Simulation summary

At the optB88-vdW//rev-vdW-DF2 level, the reaction Mo(CH2CHCH2)Cp(CO)2* + O* → Mo(CH2CHCH2)Cp(CO)* + CO2* on Mo(321) (remark: the same calculation in rev-vdW-DF2 missed its lab check; the barrier may be far too high, as the path may not begin at the reactant's lowest pose; only an estimate, as no saddle converged) shows an E_a relative to separately adsorbed reactants of 3.46 eV.
According to DFT (PBEsol), carbon (C) in Fd-3m (biaxial tension, ε_xx = ε_yy, σ_zz = 0, z ⊥ (100)) has a true stress averaged over the two in-plane directions at ε_biax = 0.8% of 9.12 GPa, a true stress averaged over the two in-plane directions at ε_biax = 2% of 21.8 GPa, a true stress averaged over the two in-plane directions at ε_biax = 4% of 40.5 GPa, a true stress averaged over the two in-plane directions at ε_biax = 6% of 56.4 GPa, a true stress averaged over the two in-plane directions at ε_biax = 8% of 69.9 GPa and a true stress averaged over the two in-plane directions at ε_biax = 10% of 81.1 GPa.
According to transition-state theory on optB88-vdW//r²SCAN+rVV10, the reaction O-H* + HfI4 → O-HfI3* + HI at a full inhibitor layer of butanethiol (bound by BuSH + OH* → C4H9S* + H2O; 3.3 per nm²), less one molecule per cell, on amorphous HfO2 with 6.7 OH per nm² (1.19 nm² cell, gas at 10 Pa) (remark: not checked against measurements; an unconfirmed saddle; one patch of a glass that a learned potential made; the separated products may be too high; with estimated vibrations) has a log10 of the site-normalised net rate (s⁻¹) at 150 °C, parallel reactions not considered of 3.9, a log10 of the site-normalised net rate (s⁻¹) at 250 °C, parallel reactions not considered of 3.9 and a log10 of the site-normalised net rate (s⁻¹) at 350 °C, parallel reactions not considered of 3.9.
At the HSE06 on r²SCAN+rVV10 geometries level, the InSe/Ga2Te3 heterobilayer with polar α-In2Se3-type Ga2Te3 (InSe (1×1) on the four-coordinate face of the polar monolayer (1×1), the latter strained to match and polarized toward the interface) (remark: not checked against measurements) shows a calculated E_gap of 0.38 eV.
At the r²SCAN on r²SCAN+rVV10 geometries level, a Ta atom (in C10H29N4Ta; bonded to 4 N, and to O of the surface) of reacted Ta(NtBu)(NMe2)3 (turned into C10H29N4Ta (with H2 from the slab, on O)) on α-cristobalite SiO2(101) with 4.9 single silanols per nm² (coverage 0.61 per nm²) (remark: other products may be lower) shows an atoms-in-molecules (AIM) charge on Ta in the ground state of 2.51 e, a Bader charge of Ta with the core hole (hole charge included) of 2.31 e and a ΔN_Bader of the adsorbate (core-hole state minus ground state, overestimates charge transfer) of 0.21.
According to rev-vdW-DF2//r²SCAN+rVV10, wurtzite ZnO(0001) hydroxylated with 5.6 bridging OH per nm², after substitution of 3.7 OH per nm² by Cl (periodic surface cell, 1.08 nm² in area) (remark: the polar slab has an unscreened field) has a shift of the vacuum level from the unmodified surface, relative to the potential deep in the slab of 2.21 eV.
At the rev-vdW-DF2 level, the reaction Co(EtCp)2(g) + AlI3(g) + 5 H2(g) → CoAl(s) + 7 C2H4(g) + 3/2 I2(g) (remark: this method missed its lab check, putting depositions too far uphill) shows a reaction energy (electronic) of 3.48 eV, a reaction Gibbs energy at 200 °C with all gaseous species at partial pressures of 1 bar of 2.16 eV, a reaction Gibbs energy at 300 °C with all gaseous species at partial pressures of 1 bar of 1.79 eV and a reaction Gibbs energy at 400 °C with all gaseous species at partial pressures of 1 bar of 1.44 eV.
According to r²SCAN + SOC + Boltzmann transport with a constant relaxation time, C15 NaPt2 (relaxed using the r2SCAN functional) (remark: the same calculation in r2SCAN missed its lab check on Hall coefficients for a constant mean free path) has an ordinary R_H at 295 K (low-field limit, negative if electron-like) of 2.86 ×10⁻¹⁰ m³/C.
According to hybrid DFT (HSE06), a N–vacancy defect pair (N_{As}–Va_{Ga}) in gallium arsenide (GaAs) (charge -1, spin 1, about Cs symmetry, nucleus: Ga with 4 As at 2.44 to 2.47 Å, 2.44 Å from the atom with the most spin, mean of 2 alike) (remark: the isotropic part lacks core polarization) has a Fermi contact term for ⁶⁹Ga of -24.3 MHz and a ⁶⁹Ga anisotropic hyperfine parameter b (A∥ = a + 2b) of 1.85 MHz.
According to TASK, H-decorated O vacancy near the interface of amorphous HfO2 on amorphous InGa3Zn2O8 (depth in a-InGa3Zn2O8 = 0.7 Å, relative to interface 2) (remark: one site in one model; the glass itself may hold the carrier; the passivant doesn't stay bonded at the defect; a nearby site is lower; a lower state of another sort isn't counted; includes a wider rearrangement of the stack; its depth differs with its charge; the same calculation in HSE06 missed its lab check) has a Fermi level above the amorphous InGa3Zn2O8 VBM at which charge states +3 and +1 have equal formation energy of 2.22 eV.
According to DFT (r2SCAN), a Ga atom (bonded to 4 O; 3.51 Å from the defect) at an O vacancy (charge +2; the missing O was bonded to 1 In and 3 Zn; nearest metals Zn at 2.2 Å, In at 2.3 Å, Zn at 2.5 Å, Zn at 2.5 Å and Zn at 3.4 Å) in amorphous In-Ga-Zn oxide (In:Ga:Zn = 3:1:2) (remark: not checked against measurements; a learned potential made the glass; without the cell's charged background, about 0.2 eV higher per unit of positive charge; with the core hole its sign may differ) has an initial-state Ga 1s core-level shift (CLS) from the mean Ga binding energy in the defect-free film of -0.24 eV and a Ga 1s binding energy shift in the initial-state approximation, relative to the same atom without the defect of 0.06 eV.
At the scalar-relativistic r²SCAN level, an isolated pair of neutral K and Cu atoms (lowest electronic state found, classical scattering by the repulsive part of the potential, by centre-of-mass energy) (remark: not checked against measurements) shows a σ_MT(E = 100 eV) of 3.18 Å², a σ_MT(E = 300 eV) of 1.88 Å², a σ_MT(E = 1000 eV) of 1.00 Å² and a σ_MT(E = 3000 eV) of 0.492 Å².
At the rev-vdW-DF2 level, the C2H5* + O* → CH3CH* + OH* step on the (110) surface of W (remark: this method missed its lab check) shows an E_a relative to separately adsorbed reactants of 1.35 eV.
According to DFT (r2SCAN), an O atom (of a hydroxyl; neighbours Ga at 1.90 Å (which has 4 O), Zn at 2.08 Å (4 O), Zn at 2.18 Å (4 O); H at 1.005 Å; 1.01 Å from the defect) at interstitial H (charge -1; as a hydroxyl; nearest metals Ga at 2.3 Å, Zn at 2.4 Å, Zn at 2.7 Å, Zn at 2.8 Å and In at 3.0 Å) in amorphous mixed oxide of indium, gallium and zinc in the atomic proportions 1:3:6 (remark: not checked against measurements; a learned potential made the glass; metals trap two of the electrons, and in HSE06 such forms are almost never as stable as charge +1; without the cell's charged background, about 0.2 eV higher per unit of positive charge; with the core hole its sign may differ) has an initial-state O 1s core-level shift (CLS) from the mean O binding energy in the defect-free film of 1.44 eV and an O 1s binding energy shift in the initial-state approximation, relative to the same atom without the defect of 1.92 eV.
According to RPBE//rev-vdW-DF2, CH3NCH2* -> CH2NCH2* + H* on δ-Ni2Si(100) with Ni termination, in the b < a < c setting has a forward barrier E_a,fwd, referenced to the adsorbed reactant of 0.94 eV and a transition-state energy referenced to the vapor-phase reactant of 0.12 eV.
At the r²SCAN+rVV10 level, the reaction Ca* + 2 F* + Hhfac(g) → Ca vacancy + CaF(hfac)(g) + HF(g) at a top Ca atom (originally bonded to 7 F) on CaF2(111) (1.52 nm² cell) (remark: this method missed its lab check on which materials etch) shows a ΔE_rxn per atom removed (overall reaction) of 5.70 eV.